First-principles data

KMgAs (P6_3mc), substitutional Sb on the Mg site, 1-in-8 replacement
functional: DFT-PBEsol
energy of substitution: 0.98 eV